DFT results

Task: estimate the r²SCAN result for Co₅Pd in C2/m, monoclinic.
Answer: number of electrons in occupied 3d states per Co atom 7.7, band center ε_3d − EF of occupied Co states -2.84 eV, number of electrons in occupied 4d states per Pd atom 9.3 and band center ε_4d − EF of occupied Pd states -3.80 eV

Task: estimate the r²SCAN result for Fe₂NbGa in P4/mmm, tetragonal.
Answer: number of electrons in occupied 4p states per Ga atom 2.6 and band center ε_4p − EF of occupied Ga states -3.52 eV